Simulation summary

1. Si at the Σ11 (332)[1-10] symmetric tilt grain boundary in bcc Mo, one solute atom per 0.93 nm²: DFT-r2SCAN (remark: only its sign was checked against measurements) Rice-Wang change in the work of separation per solute atom (negative if embrittling) (solute at its most stable site on either fracture surface) -0.66 eV, change in the work of separation per area (solute at its most stable site on either fracture surface) -0.11 J/m²